First-principles data

cubic Y2O3 (Ia-3), Ca on Y's site next to N on O's site, charge -1, spin 1/2, on the Y site with 6 O at a mean 2.28 Å, about C1 symmetry, nucleus: O with 3 Y at 2.23 to 2.29 Å and 1 Ca at 2.31 Å, 3.03 Å from the atom with the most spin
functional: PBEsol on HSE06 geometries
isotropic ¹⁷O hyperfine coupling a: -3.39 MHz
axial ¹⁷O hyperfine coupling b (A∥ = a + 2b): -4.19 MHz
quadrupole coupling eQVzz/h of ¹⁷O: -0.34 MHz
net spin on the atom (in its Voronoi cell): 0.026 electrons

cubic In$_{2}$O$_{3}$, complex of Hf replacing In and Zn replacing In (Hf$_\text{In}$–Zn$_\text{In}$), charge +1, spin 1/2, on the In site with 6 O at a mean 2.19 Å and the In site with 6 O at a mean 2.19 Å, about C1 symmetry, nucleus: O with 1 Zn at 2.08 Å and 3 In at 2.24 to 2.43 Å, with the most spin
functional: hybrid DFT (HSE06)
remark: a lower, rearranged state exists
net p spin on the atom (in its PAW sphere): 0.443 electrons